First-principles data

PBEsol gives BaSrZr<sub>2</sub>O<sub>6</sub> (barium strontium zirconium oxide) [Amm2] (biaxially strained by +2% in the (100) plane) (remark: doubtful: the result may have an error that comes from the set-up or the analysis) a conduction-band effective mass of 0.63 m_e.
PBEsol predicts that Bi2YInO6 [Pc] (remark: doubtful) has a conduction-band effective mass of 1.40 m_e.
rSCAN gives Cs<sub>3</sub>Cl<sub>2</sub>Br [P-6m2] (uniaxially strained by -0.8% along [0001]) a conduction-band effective mass of 0.41 m_e.
PBEsol gives Ba2Al2O5 [P4/mmm] a conduction-band effective mass of 0.65 m_e.
r2SCAN predicts that Al2CS [P-4m2] has a conduction-band effective mass of 0.27 m_e.
r2SCAN+D3(BJ) gives C10H8I2N2Pt [C2/c] (remark: doubtful) a conduction-band effective mass of 2.87 m_e.
EV93 gives Na3Mn2BiO6 [C2] (+1.5% biaxial strain in the (001) plane) a conduction-band effective mass of 1.78 m_e.
HSE06+D3 gives C7H5N [Pc] a conduction-band effective mass of 2.12 m_e.
MS1 gives TlNa<sub>2</sub>PO<sub>4</sub> [I-42m] a conduction-band effective mass of 0.67 m_e.
HSE06 gives MgIn<sub>2</sub>HfO<sub>6</sub> (magnesium indium hafnium oxide) [R-3] (-1.5% strain along the [1-100] axis, no transverse cell relaxation) a conduction-band effective mass of 0.36 m_e.
r2SCAN predicts that SrSn<sub>3</sub>Ti<sub>4</sub>O<sub>12</sub> (strontium tin titanium oxide) [Amm2] (remark: doubtful) has a conduction-band effective mass of 1.31 m_e.
PBEsol gives NiAs-type BeSe (under 8 GPa) a conduction-band effective mass of 0.42 m_e.